Calculated properties

r2SCAN run on Al₇CoNi₃Rh₃ (P1, triclinic), neutral missing nickel atom (next to 8 Al, 2 Co and 4 Rh), 28-atom cell, from the pure elements finished: E_form = 0.95 eV
PET-OMat-S (machine-learned potential) run on SnGe3 (P3m1), neutral Sn-on-Ge antisite (site 5 of 6), 32-atom cell, Sn-rich finished: E_form = 0.18 eV
PBEsol run on CGe₄Si₄Sn (I-4m2, tetragonal), neutral tin self-interstitial, 50-atom cell, from the pure elements finished: E_form = 2.82 eV
SCAN run on Si₆Sn (C2/m, monoclinic), neutral silicon self-interstitial, 42-atom cell, Sn-rich (remark: doubtful: it includes the strain energy of another functional's geometry) finished: E_form = 3.59 eV
r2SCAN+D3(BJ) run on Se₁₀Sn₂TiZr₂ (P3m1, trigonal), neutral tin antisite on the zirconium site (site 1 of 2), 45-atom cell, from the pure elements finished: E_form = 3.97 eV
BEEF-vdW run on Al₅S₈Zn (I-4m2, tetragonal), neutral missing aluminum atom (4-fold site), 28-atom cell, from the pure elements (remark: doubtful: it includes the strain energy of another functional's geometry) finished: E_form = 0.04 eV
PBEsol run on Ga₂PdY (Cmcm, orthorhombic), neutral yttrium antisite on the palladium site, 32-atom cell, from the pure elements finished: E_form = 2.93 eV
PBEsol run on In₂O₆TiZn (R3, rhombohedral), neutral missing oxygen atom (3-fold site), 40-atom cell, from the pure elements finished: E_form = 4.36 eV
MACE-MPA-0 (machine-learned potential) run on Hf₃N₈Nb₂Zr₃ (C2/m, monoclinic), neutral missing nitrogen atom (site 3 of 4), 48-atom cell, from the pure elements finished: E_form = 2.98 eV
r2SCAN run on Ba₃Bi₂Na₃P (P31m, trigonal), neutral phosphorus self-interstitial, 27-atom cell, from the pure elements finished: E_form = 0.18 eV
PBEsol run on YRu2Ga2B (P4/mmm), neutral Ru-on-Ga antisite, 24-atom cell, from the pure elements finished: E_form = 2.33 eV
r2SCAN run on Ca2ScRh7P3 (I-4m2), neutral Ca vacancy, 26-atom cell, from the pure elements finished: E_form = 4.03 eV
r2SCAN run on HfZrGe2As2 (P4mm), neutral As vacancy (9-fold site), 24-atom cell, from the pure elements finished: E_form = 2.32 eV
TM run on BeCd₄SSe₄ (R3m, rhombohedral), neutral missing selenium atom (site 3 of 4), 40-atom cell, from the pure elements (remark: doubtful: it includes the strain energy of another functional's geometry) finished: E_form = 2.49 eV
PBEsol run on Ca3Ir2Ga (R-3c), neutral Ir interstitial, 24-atom cell, from the pure elements finished: E_form = -0.07 eV
HSE06 run on In₅MgSe₈ (I-4m2, tetragonal), neutral missing selenium atom (next to 3 In and 1 Mg), 28-atom cell, from the pure elements (remark: doubtful: it includes the strain energy of another functional's geometry) finished: E_form = 2.71 eV
PET-MAD-S 1.6 (machine-learned potential) run on Mg₂NSnY (P4/mmm, tetragonal), neutral carbon interstitial, 30-atom cell, from the pure elements finished: E_form = 2.47 eV
LDA run on Ca₂Pb (Pnma, orthorhombic), neutral copper interstitial, 24-atom cell, Pb-rich (remark: doubtful: it includes the strain energy of another functional's geometry) finished: E_form = 1.24 eV
HSE06 run on MgCu2 (P63/mmc), neutral Mg vacancy, 36-atom cell, Cu-rich (remark: doubtful: it includes the strain energy of another functional's geometry) finished: E_form = 1.30 eV
r2SCAN run on SnGe2Si2 (Imm2), neutral Ge interstitial, 30-atom cell, from the pure elements finished: E_form = 3.50 eV
TM run on Au₃GeMg₄ (P4/mmm, tetragonal), neutral magnesium antisite on the gold site (next to 6 Au and 8 Mg), 32-atom cell, from the pure elements (remark: doubtful: it includes the strain energy of another functional's geometry) finished: E_form = 0.88 eV
PET-OMat-S (machine-learned potential) run on Rh₄RuV₃ (Amm2, orthorhombic), neutral missing vanadium atom (site 1 of 3), 32-atom cell, from the pure elements finished: E_form = 2.61 eV
SevenNet-0 (machine-learned potential) run on Zr2MoSi2 (P4/mbm), neutral Zr vacancy, 30-atom cell, from the pure elements finished: E_form = 3.48 eV
r2SCAN-L run on AgF₆Te (Fm-3m, cubic), neutral fluorine self-interstitial, 32-atom cell, from the pure elements (remark: doubtful: it includes the strain energy of another functional's geometry) finished: E_form = 0.29 eV